First-principles data

Nb2MoO8 (space group Cm)
functional: r2SCAN+rVV10
density: 5.17 g/cm³
energy above competing phases: 49 meV/atom
cohesive energy: 6.43 eV/atom

Ta7Cu3O19 (space group C2), temperature: 300
functional: Boltzmann equation in r2SCAN+U
mean lattice thermal conductivity in r2SCAN+U at 300 K: 2.38 W/(m K)
lattice thermal conductivity in its worst direction at 300 K by the Boltzmann equation in r2SCAN+U: 2.22 W/(m K)
ratio of the best direction's lattice thermal conductivity to the worst's at 300 K by the Boltzmann equation in r2SCAN+U: 1.17
mean width of the phonons, as a share of their frequency, in r2SCAN+U at 300 K: 3.3 %
share of the lattice thermal conductivity that is tunnelling between modes at 300 K by the Boltzmann equation in r2SCAN+U: 36.66 %

KCoMn2O6 (space group Cmcm)
functional: r2SCAN+U
remark: without scattering by spins
lattice thermal conductivity along a at 300 K by the Boltzmann equation in r2SCAN+U: 28.34 W/(m K)
lattice thermal conductivity along b at 300 K by the Boltzmann equation in r2SCAN+U: 32.69 W/(m K)
lattice thermal conductivity along c at 300 K by the Boltzmann equation in r2SCAN+U: 1.74 W/(m K)
lattice thermal conductivity in its best direction at 300 K by the Boltzmann equation in r2SCAN+U: 32.69 W/(m K)
mean lattice thermal conductivity with one isotope of each element at 300 K by the Boltzmann equation in r2SCAN+U: 20.99 W/(m K)

WTaGe (space group P-62m)
functional: DFT-r2SCAN
volume: 15.9 Å³/atom

ZrPt2Se4 (space group I41/a)
functional: r2SCAN+rVV10
net moment: 0.00 μB/atom

BiSe (space group I4/mmm)
functional: rev-vdW-DF2
net moment: 0.00 μB/atom

TaAlSiO6 (space group P42nm)
functional: DFT-HSE06
net moment: 0.00 μB/atom

Sn6Cu3Co5Sc6 (space group P3m1)
functional: DFT-r2SCAN
energy of formation: -0.48 eV/atom

HgCsF4 (space group C2/c)
functional: r2SCAN+rVV10
calculated band gap: 0.69 eV

SnCu2CaGeTe4 (space group R3m), (10-14) surface
functional: r2SCAN+rVV10
surface energy: 0.37 J/m2

HfAl6MgSr6O18 (space group R-3)
functional: DFT-r2SCAN
calculated least direct gap: 4.60 eV

SnCs2Br2Cl4 (space group I4/mmm)
functional: DFT-r2SCAN
bulk modulus: 11 GPa